| Compound | Symmetry | System | Theory | Remark | Result |
|---|---|---|---|---|---|
| NiCo3B2 | Fmm2, No. 42 | - | LDA | - | DOS within ~0.2 eV of EF 1.274 states/eV per atom; spin polarization around the Fermi energy -48.34 %; largest atomic spin magnetic moment 0.707 Bohr magnetons |
| Pd7Al | I4/mmm | - | OFR2 | - | DOS within ~0.2 eV of EF 1.117 states/eV per atom |
| Ti3Mo5 | P4/mmm, No. 123 | - | PBEsol | - | DOS within ~0.2 eV of EF 1.022 states/eV per atom |
| Sc4NiPd2Zn | R-3m, No. 166 | - | r2SCAN+rVV10 | - | DOS within ~0.2 eV of EF 0.662 states/eV per atom |
| Ta2MnIn | P4/mmm, No. 123 | in the Hf2MnIn lattice | SCAN | - | DOS within ~0.2 eV of EF 0.937 states/eV per atom; average vF 3.026 10⁵ m/s |
| Fe2PtCu2Ni2 | C2/m, No. 12 | - | r2SCAN | - | DOS within ~0.2 eV of EF 0.692 states/eV per atom; spin polarization around the Fermi energy -57.84 %; largest atomic spin magnetic moment 3.163 Bohr magnetons |
| Hf3Ti2In3 | Immm | +3.6% shear strain between [001] and [100] | PBEsol | - | DOS within ~0.2 eV of EF 0.814 states/eV per atom; ΔE vs. the undeformed cell 6.099 meV atom⁻¹; shearing stress 2.730 GPa |
| FeIrPtGa | F-43m, No. 216 | in the FeIrNiGa lattice | r2SCAN | - | DOS within ~0.2 eV of EF 0.681 states/eV per atom; average vF 2.949 10⁵ m/s; spin polarization around the Fermi energy -58.42 %; largest atomic spin magnetic moment 3.199 Bohr magnetons |
| ZrIrSi | P-62m | - | LDA | - | DOS within ~0.2 eV of EF 0.510 states/eV per atom |
| B2Sc3N4P | I-4m2, No. 119 | in the B2Al3N4P lattice | r2SCAN | - | DOS within ~0.2 eV of EF 0.035 states/eV per atom |
| Rh2Co3 | Fmmm, No. 69 | at p = 10 GPa | WC | - | DOS within ~0.2 eV of EF 1.524 states/eV per atom; spin polarization around the Fermi energy -49.05 %; largest atomic spin magnetic moment 1.851 Bohr magnetons |
| V6MoFe | Pm-3, No. 200 | - | LDA | - | DOS within ~0.2 eV of EF 1.069 states/eV per atom |
| CdHgZnTe3 | I4mm, No. 107 | at p = 1 GPa | BEEF-vdW | - | DOS within ~0.2 eV of EF 0.541 states/eV per atom |
| Y2AuPd3 | P4mm, No. 99 | - | PBEsol | doubtful | DOS within ~0.2 eV of EF 0.434 states/eV per atom |
| Ti4ZrSiN2 | P-6m2, No. 187 | - | r2SCAN | - | DOS within ~0.2 eV of EF 0.633 states/eV per atom |
| Fe2Pd3Ni3 | Pm, No. 6 | biaxially strained by -1.5% in the (001) plane | PBEsol | - | DOS within ~0.2 eV of EF 1.022 states/eV per atom; spin polarization around the Fermi energy -60.25 %; largest atomic spin magnetic moment 2.719 Bohr magnetons; ΔE vs. the undeformed cell 7.035 meV atom⁻¹; average in-plane stress (tensile positive) -6.084 GPa |
| Pt7Pd | Fm-3m | at 12 GPa | r2SCAN | - | DOS within ~0.2 eV of EF 1.709 states/eV per atom |
| Mn3Pd | I4/mmm, No. 139 | in the Mn3Co lattice | PBEsol | - | DOS within ~0.2 eV of EF 1.231 states/eV per atom |
| In5CN4 | I4/m | - | PBEsol | - | DOS within ~0.2 eV of EF 0.451 states/eV per atom |
| TiAl3-type Pd3In | I4/mmm | +3% uniaxial strain along [100], other dimensions held | AM05 | - | DOS within ~0.2 eV of EF 0.417 states/eV per atom; average vF 6.257 10⁵ m/s |
| TiSiGe | Amm2, No. 38 | biaxially strained by -1.5% in the (010) plane | PBEsol | - | DOS within ~0.2 eV of EF 0.272 states/eV per atom; ΔE vs. the undeformed cell 5.336 meV atom⁻¹; average in-plane stress (tensile positive) -3.915 GPa |
| IrAg2Cu2Al5 | Cm, No. 8 | - | LDA | - | DOS within ~0.2 eV of EF 0.285 states/eV per atom |
| TaPd2In | P4/mmm, No. 123 | in the ZrPd2In lattice | HSE12s | - | DOS within ~0.2 eV of EF 0.431 states/eV per atom; average vF 5.115 10⁵ m/s |
| Hf8Si | I4/mmm, No. 139 | - | mBEEF | - | DOS within ~0.2 eV of EF 0.814 states/eV per atom |